First-principles data

In₀.₄₃Ge₀.₂₂Sn₀.₁₉Si₀.₁₆Ox glass by r²SCAN with HSE06's shift (remark: a learned potential made the glass) => computed Tauc gap 2.91 eV, refractive index at 633 nm 1.923
Si₀.₅Y₀.₃₂Al₀.₁₈Ox glass by r²SCAN with HSE06's shift (remark: a learned potential made the glass) => computed Tauc gap 6.40 eV, refractive index at 633 nm 1.692
Ge–Te–Se glass (28 at.% Ge, 23 at.% Te and 49 at.% Se) by r²SCAN with HSE06's shift (remark: a learned potential made the glass; this method failed a lab check: Tauc gap, between like materials) => computed Tauc gap 1.22 eV
Sn₀.₄₅Zn₀.₂₈Ga₀.₁₉In₀.₀₈Ox glass by r²SCAN with HSE06's shift (remark: a learned potential made the glass) => computed Tauc gap 2.32 eV, refractive index at 633 nm 2.047
Si-Al-O-N glass (cation ratio Si:Al = 87:13, N/(N+O) = 0.44) by r²SCAN with HSE06's shift (remark: a learned potential made the glass) => computed Tauc gap 5.42 eV, refractive index at 633 nm 1.749
Ge–Te–S glass (17 at.% Ge, 67 at.% Te and 16 at.% S) by r²SCAN with HSE06's shift (remark: a learned potential made the glass; this method failed a lab check: Tauc gap, between like materials) => computed Tauc gap 0.596 eV
amorphous Ge26As17Sb13Se44 by r²SCAN with HSE06's shift (remark: a learned potential made the glass; this method failed a lab check: Tauc gap, between like materials) => computed Tauc gap 1.03 eV
Ta₀.₅₉Y₀.₃₅Ti₀.₀₆Ox glass by r²SCAN with HSE06's shift (remark: a learned potential made the glass) => computed Tauc gap 4.70 eV, refractive index at 633 nm 2.093